Computed values

PBEsol ΔSCF on r2SCAN+rVV10 geometries gives a surface Si atom (bonded to H, 3 Co and 2 Si, and to Al of the adsorbate; level with the adsorbate-free surface's top heavy atom) beside reacted AlH3(NMe3) (split into C3H11AlN (on Co and Si) and H (on Co)) on adsorbate-free CoSi2(111) cut to expose an intact Si-Co-Si sandwich layer (surface concentration Γ = 0.91 nm⁻²) (remark: its lab check passed, but had no case like this; other products may be lower) a Si 2p3/2 core-electron binding energy (CEBE) from E_F on a scale anchored to one measured line of 99.52 eV and an E_B(Si 2p3/2) − E_B(substrate Si 2p3/2) of -0.05 eV.
PBEsol ΔSCF on r2SCAN+rVV10 geometries predicts that a surface Si atom (bonded to 3 O, and to O of the adsorbate; 1.3 Å below the adsorbate-free surface's top heavy atom) beside reacted acetone (inserted into a surface Si-O bond) on amorphous SiO2 bearing 4.1 OH groups per square nanometer (surface concentration Γ = 0.69 nm⁻²) (remark: its lab check passed, but had no case like this; one small patch, and a learned potential made the glass; the surface is metastable, as it has a lower form; other products may be lower) has a Si 2p3/2 binding energy (referenced to the vacuum level of the adsorbate-free surface, calibrated to one measured line) of 108.76 eV and an E_B(Si 2p3/2) − E_B(substrate Si 2p3/2) of 0.17 eV.